DFT results

[ωB97M-V/SMD//B3LYP-D4] the seventh intermediate in the aqueous cleavage of the Si-N bond of Si(NH2)3-NH2 (a cluster model of silicon nitride) by water (helped by H2PO4⁻), 3 further explicit waters, etchant at 1 mol/L, associative path; at this point: adduct: Wiberg bond index of the Si–N bond to the leaving group = 0.42, IAO charge on the central Si atom = 1.74 e, IAO charge on the leaving N = -0.76 e, Si-O WBO (newly formed bond) = 0.72
[r2SCAN+rVV10] freestanding ZrO₂ membrane with (101) faces and 5 cation layers, derived from the tetragonal P42/nmc polymorph, indexed on a 3.6 × 3.6 × 5.2 Å cell, bare (remark: not checked against measurements): average Bader charge per cation in cation layer 1 from each surface, both sides averaged = 2.67 e, average Bader charge per cation in cation layer 2 from each surface, both sides averaged = 2.69 e, average Bader charge per cation in cation layer 3 from each surface, both sides averaged = 2.69 e
[harmonic transition-state theory on RPBE//rev-vdW-DF2] reaction Ru(Cp)* → Ru* + (Cp)* on Ru(10-11) (remark: the saddle has no imaginary mode on a rigid slab; the barrier may be too low, as DFT didn't follow the whole path; DFT didn't follow the whole path): base-10 logarithm of the forward reaction rate constant in s⁻¹ at 200 °C = -2.0, base-10 logarithm of the forward reaction rate constant in s⁻¹ at 300 °C = 0.4, base-10 logarithm of the forward reaction rate constant in s⁻¹ at 400 °C = 2.1, 300 °C reverse rate constant per site at unit coverages, log10(k/s⁻¹) = 5.1
[ωB97M-V//ωB97X-D3(BJ)] gas-phase ion-pair formation e⁻ + TiCl3(StBu) → TiCl2(StBu)⁺ + Cl⁻ + e⁻ (remark: not checked against measurements): thermochemical reaction threshold ΔE(0 K) = 7.82 eV
[r²SCAN] boron nitride [F4̄3m, No. 216], H interstitial defect, charge +1 (remark: such values missed their lab check): N 1s EB(defective) − EB(pristine) in the initial-state picture for an atom 1.0 Å from the defect centre = 1.53 eV, N 1s EB(defective) − EB(pristine) in the initial-state picture for an atom 1.7 Å from the defect centre = 1.40 eV, mean N 1s BE shift vs. defect-free bulk in the initial-state approximation (2 atoms 2.3 Å from the defect centre, lower-valued of 2 groups at this distance) = 0.72 eV, mean N 1s BE shift vs. defect-free bulk in the initial-state approximation (2 atoms 2.3 Å from the defect centre, higher-valued of 2 groups at this distance) = 1.19 eV, initial-state N 1s BE shift vs. the perfect crystal (avg. of 2 atoms, 2.7 Å from defect center) = 0.68 eV
[r2SCAN ΔSCF on HSE06 geometries] Al₂O₃/Si(001) stack, O atom (bonded to 3 Al at 1.75 to 1.85 Å; 7.1 Å into the amorphous Al2O3 from the interface) in a stack (remark: atoms' shifts narrowly missed their lab check; one small model of the interface): O 1s chemical shift from the average binding energy in the bulk-like region of the amorphous Al₂O₃ = 0.43 eV
[HSE06 on r2SCAN geometries] a-InGaZnO (In:Ga:Zn = 1:1:4), O atom (bonded to 4 Zn; 3.65 Å from the defect) at an O vacancy holding one H (charge +1; as H on metal; the missing O was bonded to 2 Ga and 1 Zn; nearest metals Zn at 1.9 Å, Ga at 1.9 Å, Ga at 1.9 Å, Ga at 3.2 Å and Ga at 3.4 Å) (remark: such values missed their lab check; a learned potential made the glass; the sign means little, as η is near 1): nuclear quadrupole coupling constant C_Q of ¹⁷O = 2.81 MHz
[r²SCAN] tetragonal (P42/nmc) ZrO2 with Zn on 3.12% of the cation sites and W on 3.12% of the cation sites, stress-free, one quasi-random Zr30ZnWO64 cell (remark: not checked against measurements): computed band-gap energy (counting any defect levels) = 3.5 eV
[HSE06 on r2SCAN geometries] amorphous In-Ga-Zn oxide (In:Ga:Zn = 4:2:3), Ga atom (bonded to 4 O; 3.83 Å from the defect) at an O vacancy (charge 0; the missing O was bonded to 2 In and 2 Ga; nearest metals Ga at 1.5 Å, Ga at 1.9 Å, In at 2.4 Å, In at 2.5 Å and Zn at 3.5 Å) (remark: such values missed their lab check; a learned potential made the glass; it may ionize in a larger cell): ⁷¹Ga C_Q = -7.5 MHz
[harmonic transition-state theory on RPBE//rev-vdW-DF2] reaction Ni(Me-amd)* + H* → Ni* + HMe-amd* on Ni(111), HMe-amd: N,N'-dimethylacetamidine, Me-amd: N,N'-dimethylacetamidinate: common logarithm of the rate constant of the forward reaction in s⁻¹ per site, at 200 °C and unit coverages = 2.0, common logarithm of the rate constant of the forward reaction in s⁻¹ per site, at 300 °C and unit coverages = 4.1, common logarithm of the rate constant of the forward reaction in s⁻¹ per site, at 400 °C and unit coverages = 5.6, 300 °C reverse rate constant per site at unit coverages, log10(k/s⁻¹) = 11.6
[scalar-relativistic Hartree-Fock] isolated S⁰–Ca⁰ atom pair, lowest electronic state found, relative to the separate atoms (remark: not checked against measurements): pair potential V(r) at r = 0.15 Å = 11156.6 eV, pair potential V(r) at r = 0.2 Å = 6403.2 eV, pair potential V(r) at r = 0.25 Å = 4080.2 eV, pair potential V(r) at r = 0.3 Å = 2815.3 eV, pair potential V(r) at r = 0.35 Å = 1938.4 eV, pair potential V(r) at r = 0.4 Å = 1371.3 eV
[DD-RSH-CAM] cubic SrTiO3 [Pm-3m], Mg on Ti's site: d_min(Mg–O), q = 0 = 1.93 Å, magnesium displacement from the lattice site in the 0 charge state = 0.22 Å, d_min(Mg–O), q = -2 = 2.04 Å, magnesium displacement from the lattice site in the -2 charge state = 0.00 Å
[r2SCAN with semicore states] a-InGaZnO (In:Ga:Zn = 10:1:1), In atom (bonded to 5 O at 2.09 to 2.30 Å), defect-free, quenched sample 3 (remark: such values missed their lab check, which had only other elements; a learned potential made the glass; the sign means little, as η is near 1): ¹¹⁵In quadrupole coupling C_Q (eQV_zz/h) = 189 MHz
[r2SCAN+rVV10] isolated Mo adatom on a pseudomorphic Co monolayer on Rh(111) (remark: this method missed its lab check on metal adatoms; the adatom is metastable, as it's lower once it enters or rearranges the surface; it's partly embedded in the top layer; the added element's arrangement is assumed): E_ads (vs. isolated atom, negative = bound) = -4.298 eV
[HSE06 on r2SCAN geometries] InGaZnO₄ (amorphous, low density, 4.75 g/cm³), O atom (bonded to 2 In and 2 Zn; 3.28 Å from the defect) at interstitial H (charge +1; as a hydroxyl; nearest metals Zn at 2.4 Å, In at 2.5 Å, Zn at 2.8 Å, Zn at 2.9 Å and Ga at 3.2 Å) (remark: such values missed their lab check; a learned potential made the glass; includes a lasting rearrangement of the glass): nuclear quadrupole coupling constant C_Q of ¹⁷O = 2.16 MHz
[CCSD(T)//ωB97X-D3(BJ)] ionizing electron–InF(NH₂) collision producing InF + NH₂⁺ + 2e in the gas phase (remark: not checked against measurements): thermochemical reaction threshold ΔE(0 K) = 11.90 eV